First-principles data

Task: estimate the DFT-r2SCAN result for Sr2MnN2 (C2/m, no. 12).
Answer: mean spins with what they induce (Mn) 2.26 μB

Task: estimate the DFT-r2SCAN result for NdGaGe2O7 (P21/c).
Answer: energy of formation -2.37 eV per atom

Task: estimate the DFT-r2SCAN result for TiNiSi-type YbPdSn.
Answer: mean Bader basin volume (Yb) 16.9 Å³, mean Bader basin volume (Pd) 24.3 Å³ and mean Bader basin volume (Sn) 24.9 Å³

Task: estimate the DFT-r2SCAN result for VRhPt4 (Cmc2_1, no. 36).
Answer: electrons per atom (filled shells, V 3d) 3.7, band centre from the Fermi level (filled shells, V 3d) -2.46 eV, electrons per atom (filled shells, Rh 4d) 8.2, band centre from the Fermi level (filled shells, Rh 4d) -2.92 eV, electrons per atom (filled shells, Pt 5d) 8.9 and band centre from the Fermi level (filled shells, Pt 5d) -3.80 eV

Task: estimate the DFT-r2SCAN result for NiMn2N2 (I4/mmm, no. 139).
Answer: volume 9.7 Å³ per atom

Task: estimate the DFT-r2SCAN result for MgFeRh2C (P4/mmm, no. 123).
Answer: states at the Fermi level 0.83 per eV per atom

Q: What does r2SCAN+rVV10 give for NpSb3S6 (P2_1/m, no. 11)?
A: The energy of formation is -0.77 eV per atom.

Task: estimate the r2SCAN+rVV10 result for CsCe2CuSeS3 (Cmcm, no. 63).
Answer: electron mass (along a) 0.52 m_e, electron mass (along b) 0.98 m_e and electron mass (along c) 2.3 m_e